Calculated properties

r²SCAN with HSE06 band edges run on Pd2Si on ZnTe(001) (remark: this method failed a lab check: a barrier's change between two contacts on one III–V crystal; this method failed a lab check: a barrier's change between two nitrides or other such compounds on Si or Ge) finished: electron barrier = 1.09 eV, hole barrier = 0.865 eV
r²SCAN with HSE06 band edges run on GaP(001)–HfB2 interface (remark: this method failed a lab check: a barrier's change between two contacts on one III–V crystal; this method failed a lab check: a barrier's change between two nitrides or other such compounds on Si or Ge) finished: electron barrier = 0.999 eV, hole barrier = 1.24 eV
r²SCAN+rVV10 with HSE06 band edges run on fcc Ag(100) on a rock-salt LiF(100) substrate, fit 2 (remark: this method failed a lab check: a barrier's change between two metals on one substrate) finished: electron barrier = 6.00 eV, hole barrier = 5.85 eV
r²SCAN+rVV10 with HSE06 band edges run on cubic ZrC(100) on a mullite-type Bi2Al4O9(010) substrate (remark: this method failed a lab check: a barrier's change between two metals on one substrate) finished: electron barrier = 1.15 eV, hole barrier = 2.71 eV
r²SCAN+rVV10 with HSE06 band edges run on hexagonal Mg(0001) on a rhombohedral B6As(01-12) substrate (remark: this method failed a lab check: a barrier's change between two metals on one substrate) finished: electron barrier = 1.06 eV, hole barrier = 2.33 eV
r²SCAN+rVV10 with HSE06 band edges run on hexagonal V2AlC(0001) on an ε-ZnO2H2(001) substrate (remark: this method failed a lab check: a barrier's change between two metals on one substrate) finished: electron barrier = 0.913 eV, hole barrier = 4.01 eV
r²SCAN+rVV10 with HSE06 band edges run on rutile RuO2(110) on an orthorhombic CaSc2O4(001) substrate (remark: this method failed a lab check: a barrier's change between two metals on one substrate) finished: electron barrier = 3.47 eV, hole barrier = 1.73 eV
r²SCAN+rVV10 with HSE06 band edges run on fcc Pd(110) on a monoclinic BiO2(100) substrate (remark: this method failed a lab check: a barrier's change between two metals on one substrate) finished: electron barrier = 0.141 eV, hole barrier = 2.17 eV
r²SCAN+rVV10 with HSE06 band edges run on tetragonal TiAl(001) on a cubic Lu2O3(100) substrate (remark: this method failed a lab check: a barrier's change between two metals on one substrate) finished: electron barrier = 2.15 eV, hole barrier = 3.56 eV
r²SCAN+rVV10 with HSE06 band edges run on cubic RuAl(110) on an antifluorite K2S(111) substrate, fit 3 (remark: this method failed a lab check: a barrier's change between two metals on one substrate) finished: electron barrier = 1.81 eV, hole barrier = 1.54 eV
r²SCAN+rVV10 with HSE06 band edges run on tetragonal Hf5Te4(110) on a tetragonal InGaSb2(100) [zincblende (110)] substrate (remark: this method failed a lab check: a barrier's change between two metals on one substrate) finished: electron barrier = 0.00891 eV, hole barrier = 0.104 eV
r²SCAN+rVV10 with HSE06 band edges run on monolayer MoSi2N4 on Co(0001) (remark: this method failed a lab check: a barrier's change between two contacts, against spectra) finished: electron barrier = 0.381 eV, hole barrier = 2.00 eV
r²SCAN+rVV10 with HSE06 band edges run on cubic LaSe(100) on a chalcopyrite MgGeAs2(110) substrate, fit 2 (remark: this method failed a lab check: a barrier's change between two metals on one substrate) finished: electron barrier = 0.474 eV, hole barrier = 1.04 eV
r²SCAN+rVV10 with HSE06 band edges run on fcc Ag(111) on a tetragonal PtS(101) substrate (remark: this method failed a lab check: a barrier's change between two metals on one substrate) finished: electron barrier = 0.760 eV, hole barrier = 0.806 eV
r²SCAN with HSE06 band edges run on GaSb(001)–PtGe interface (remark: this method failed a lab check: a barrier's change between two contacts on one III–V crystal; this method failed a lab check: a barrier's change between two nitrides or other such compounds on Si or Ge) finished: electron barrier = 0.462 eV, hole barrier = 0.0757 eV
r²SCAN+rVV10 with HSE06 band edges run on cubic RuAl(110) on an orthorhombic Si2CN4(100) substrate (remark: this method failed a lab check: a barrier's change between two metals on one substrate) finished: electron barrier = 3.55 eV, hole barrier = 2.22 eV
r²SCAN+rVV10 with HSE06 band edges run on In(101)–tetragonal zirconia-structured ZrO2(101) interface finished: electron barrier = 1.19 eV
r²SCAN+rVV10 with HSE06 band edges run on bcc V(110) on a cubic ZnAl2O4(110) substrate (remark: this method failed a lab check: a barrier's change between two metals on one substrate) finished: electron barrier = 1.57 eV, hole barrier = 4.47 eV
r²SCAN+rVV10 with HSE06 band edges run on monolayer WSi2N4 on 1T-TaS2 (remark: this method failed a lab check: a barrier's change between two contacts, against spectra) finished: electron barrier = 2.17 eV, hole barrier = 0.526 eV
r²SCAN+rVV10 with HSE06 band edges run on hexagonal Ti(0001) on a 6H SiC(10-10) substrate (remark: this method failed a lab check: a barrier's change between two metals on one substrate) finished: electron barrier = 0.979 eV, hole barrier = 1.94 eV
r²SCAN+rVV10 with HSE06 band edges run on Fm-3m ThN(110) on R-3m Sr2NBr(10-11), fit 2 (remark: this method failed a lab check: a barrier's change between two metals on one substrate) finished: electron barrier = 0.677 eV, hole barrier = 2.20 eV
r²SCAN+rVV10 with HSE06 band edges run on fcc Cu(100) on an orthorhombic Sr2Si(100) substrate, fit 3 (remark: this method failed a lab check: a barrier's change between two metals on one substrate) finished: electron barrier = -0.00330 eV, hole barrier = 0.795 eV
r²SCAN+rVV10 with HSE06 band edges run on orthorhombic Cr3C2(001) on a cubic CdS(110) substrate (remark: this method failed a lab check: a barrier's change between two metals on one substrate) finished: electron barrier = -0.0576 eV, hole barrier = 2.17 eV
r²SCAN+rVV10 with HSE06 band edges run on fcc Rh(110) on a monoclinic AlNbO4(110) substrate (remark: this method failed a lab check: a barrier's change between two metals on one substrate) finished: electron barrier = 1.51 eV, hole barrier = 3.60 eV
r²SCAN+rVV10 with HSE06 band edges run on P63/mmc Nb2GaC(10-10) on I41/amd YPO4(100) (remark: this method failed a lab check: a barrier's change between two metals on one substrate) finished: electron barrier = 2.77 eV, hole barrier = 5.10 eV
r²SCAN+rVV10 with HSE06 band edges run on tetragonal Sn(100) on an α-Li3N(11-20) substrate (remark: this method failed a lab check: a barrier's change between two metals on one substrate) finished: electron barrier = 0.380 eV, hole barrier = 1.63 eV
r²SCAN+rVV10 with HSE06 band edges run on fcc Pt(111) on a monoclinic HgCdO2(11-1) substrate (remark: this method failed a lab check: a barrier's change between two metals on one substrate) finished: electron barrier = 0.335 eV, hole barrier = 1.52 eV
r²SCAN+rVV10 with HSE06 band edges run on rock-salt NdSb(100) on a cubic KCl(100) substrate (remark: this method failed a lab check: a barrier's change between two metals on one substrate; 4f levels left out) finished: electron barrier = 1.48 eV, hole barrier = 5.11 eV
r²SCAN+rVV10 with HSE06 band edges run on tetragonal Fe2B(001) on a tetragonal ZrO2(001) substrate (remark: this method failed a lab check: a barrier's change between two metals on one substrate) finished: electron barrier = 1.36 eV, hole barrier = 4.34 eV
r²SCAN+rVV10 with HSE06 band edges run on P-6m2 WN(10-12) on P63cm GdInO3(10-10) (remark: this method failed a lab check: a barrier's change between two metals on one substrate; 4f levels left out) finished: electron barrier = 0.121 eV, hole barrier = 3.42 eV
r²SCAN+rVV10 with HSE06 band edges run on Sn(100) on ZrSiO4(100) (zircon structure) finished: electron barrier = 1.95 eV
r²SCAN+rVV10 with HSE06 band edges run on hexagonal Mg(0001) on an orthorhombic BaSiO3(001) substrate (remark: this method failed a lab check: a barrier's change between two metals on one substrate) finished: electron barrier = 1.72 eV, hole barrier = 4.74 eV